DFT results

DFT-HSE06 predicts that tavorite LiCr(PO4)F has a calculated smallest direct band-gap energy Eg,dir of 4.25 eV. DFT-r2SCAN gives the thulium ruthenium oxide Tm2Ru2O7 in Fd-3m, No. 227 a Bader volume averaged over Tm sites of 11.9 Å^3, a Bader volume averaged over Ru sites of 11.0 Å^3 and a Bader volume averaged over O sites of 11.6 Å^3. r2SCAN+rVV10 predicts that ordered RuTe0.5Se1.5 in Pm, No. 6 has a calculated Eg^SOC of 0.00 eV. r2SCAN+rVV10 predicts that C10H8N2O6V2Zn in P-1 has a conduction-band effective mass at 4° to the b direction of 6.0 m0 and an electron effective mass at 5° from the normal to the bc plane of 22 m0.